Calculated properties

At the binary-encounter-Bethe (BEB) theory on G0W0 levels//ωB97X-D3(BJ) level, gaseous ZrCl3(NEt2) (name: trichloro(diethylamido)zirconium) (remark: not checked against measurements) shows a ⟨σ_ion v⟩ for Maxwellian electrons at kT_e = 2 eV of 5.5e-16 m³/s, a ⟨σ_ion v⟩ for Maxwellian electrons at kT_e = 3 eV of 5.1e-15 m³/s, a ⟨σ_ion v⟩ for Maxwellian electrons at kT_e = 5 eV of 3.6e-14 m³/s and a ⟨σ_ion v⟩ for Maxwellian electrons at kT_e = 10 eV of 2e-13 m³/s.